Calculated properties

Calculations on the etch step (*Ge)(*GeH)2GeH + HF(g) → (*Ge)(*GeH)2GeF + H2(g) (HF replacing H) on Ge(110) with a monolayer of H (one on each outermost Ge atom) (1.36 nm² cell) with r²SCAN+rVV10 yield a Ge-F distance at the transition state (a bond that the reaction forms) of 2.24 Å, a H-H distance at the transition state (a bond that the reaction forms) of 0.94 Å, a scissile F–H bond length in the transition structure of 1.24 angstrom, a scissile Ge–H bond length in the transition structure of 1.88 angstrom and a ν_imag(TS) (lower bound) of 1042 cm^-1.